Computed values

Pd2Pt6Si (Immm) by r2SCAN -> avg. distance from Pt to its 12 NNs 2.763 Å
MoSTe (P3m1), iodine atom occupying a sulfur lattice site (I_S) (site 1 of 3), 1 in 12 by MS-B86bl (remark: doubtful: it includes the strain energy of another functional's geometry) -> energy of substitution 1.68 eV
Mg₂Zn₆S₅Se₃ (P3m1), lithium atom occupying a zinc lattice site (Li_Zn) (site 3 of 6), 1 in 18 by r2SCAN -> energy of substitution 0.42 eV
BaAu2O2 (I41/amd), neutral Au vacancy, 30-atom cell, from the pure elements by TM (remark: doubtful: it includes the strain energy of another functional's geometry) -> formation energy E_f 0.93 eV
bcc tungsten by vdW-DF3-opt2 -> Poisson's ratio (Hill) 0.307, polycrystalline longitudinal sound velocity 5.094 km s⁻¹, speed of sound (shear waves, polycrystal) 2.690 km s⁻¹, Debye temperature (elastic) 356.2 K [experiment: Poisson's ratio = 0.28 (bcc), longitudinal speed of sound = 5.22 km/s (ultrasonic), transverse speed of sound = 2.909 km/s (cubic, 0 K), Debye temperature = 405 K (calorimetric, from specific heat at very low temperatures)]
AuO (C2/c), neutral oxygen vacancy (V_O), 32-atom cell by PBEsol -> density of states N(E) averaged over approximately EF ± 0.4 eV 0.228 states/eV per atom
La₄Te₇ (Cmm2), neutral tellurium vacancy (V_Te) (5-fold site), 33-atom cell by LDA -> density of states N(E) averaged over approximately EF ± 0.4 eV 0.270 states/eV per atom
Pd4BiAs3 (Imm2) by HSE12s -> density of states N(E) averaged over approximately EF ± 0.2 eV 0.362 states/eV per atom
In₃PAs₂ (P2₁), neutral indium vacancy (V_In) (site 2 of 3), 24-atom cell, from the pure elements by LDA (remark: doubtful: it includes the strain energy of another functional's geometry) -> formation energy E_f 3.90 eV
cubic cadmium sulfide (F-43m) by rVV10 -> K0 56 GPa [experiment: CdS (P63mc): bulk modulus = 64.3 GPa]
HfTiSe2Te2 (P3m1), I substituting for Te (site 2 of 4), 1 in 12 by vdW-DF3-opt2 -> density of states N(E) averaged over approximately EF ± 0.4 eV 0.462 states/eV per atom
Nb2Se3 (P3m1), sheet, 3 layers by r2SCAN+D3(BJ) -> density of states N(E) averaged over approximately EF ± 0.2 eV 0.458 states/eV per atom
B₅P₂AsSb₂ (P1) by HSE06 -> speed of sound (shear waves, polycrystal) 5.056 km s⁻¹, Debye temperature (elastic) 682.2 K
Zr₅RuSb₃ (P6₃/mcm), lead atom occupying an antimony lattice site (Pb_Sb), 1 in 12 by BEEF-vdW (remark: doubtful: it includes the strain energy of another functional's geometry) -> energy of substitution 0.79 eV
Ba4PdP2 (I-42d) by HSE06 -> theoretical largest spacing between adjacent energy levels near the Fermi level 1.074 eV, theoretical HOMO-LUMO gap 1.074 eV
TiAl3-type Pd3In (I4/mmm), Zr substituting for In, 1 in 8 by r2SCAN -> energy of substitution -1.18 eV
CoSn2 (I4/mcm), Ti substituting for Sn, 1 in 16 by SevenNet-l3i5 (machine-learned potential) -> energy of substitution -0.86 eV
CsRbCd₂P₂ (P-3m1), neutral antisite cadmium on the phosphorus sublattice (Cd_P), 24-atom cell by PBEsol+D3 (remark: doubtful) -> net μ_spin per cell 0.000 Bohr magnetons, max. atomic spin moment ms 0.000 Bohr magnetons
Co₂Ni₃Al₂ (C2/m), (100) surface, 11.2 Å film by r2SCAN (remark: doubtful: it includes the strain energy of another functional's geometry) -> surface formation energy 2.32 J/m2
Mg₂BrI₃ (Pm), freestanding sheet, 1 layer by PET-MAD-S 1.6+D3(BJ) (machine-learned potential) -> energy of cleavage 0.19 J/m2
CaAu2Al (R-3m), (11-20) surface, 6.7 Å film by rev-vdW-DF2 (remark: doubtful) -> density of states N(E) averaged over approximately EF ± 0.2 eV 0.405 states/eV per atom
Zn₂SSe (I-42d) by MACE-MPA-0 (machine-learned potential) -> volume 21.9 Å³ per atom
La₂Pd₆Al (R-3m), (0001) surface, 11.6 Å film by HSE06 -> theoretical electronic band gap 0.00 eV
CoNi₂ (C2/c), (001) surface, 12.0 Å film by PBEsol -> magnetic moment 1.00 μB/atom
Mg₂Zn₃Ga₄ (Fmmm), indium atom occupying a gallium lattice site (In_Ga), 1 in 16 by r2SCAN -> density of states N(E) averaged over approximately EF ± 0.4 eV 0.320 states/eV per atom
HfPdZn₂ (F-43m) by LAK -> density of states N(E) averaged over approximately EF ± 0.4 eV 0.360 states/eV per atom
Hf₃Pd₄Ge₂Si₂ (C2/m), neutral oxygen interstitial (Oᵢ), 33-atom cell by PBEsol -> density of states N(E) averaged over approximately EF ± 0.4 eV 0.341 states/eV per atom
Au₆Cu₇ (R-3m) by r2SCAN -> density of states N(E) averaged over approximately EF ± 0.4 eV 0.302 states/eV per atom
LaCu₂Zn₄ (I4/mmm), (101) surface, 4.0 Å film by HSEsol -> theoretical electronic band gap 0.00 eV
Mo3B2 (P4/mbm), La substituting for Mo (12-fold site), 1 in 18 by HSE06 -> energy of substitution 5.83 eV
ScNi₃Ga₂ (P6₃/mmc) by MACE-MPA-0 (machine-learned potential) -> ΔEf -0.55 eV per atom
TaNi₁₄Ga (P4/mmm), manganese atom occupying a nickel lattice site (Mn_Ni) (site 1 of 5), 1 in 28 by r2SCAN+rVV10 -> density of states N(E) averaged over approximately EF ± 0.4 eV 0.884 states/eV per atom, spin polarization around the Fermi energy -58.10 %, net μ_spin per cell 15.64 Bohr magnetons, max. atomic spin moment ms 3.746 Bohr magnetons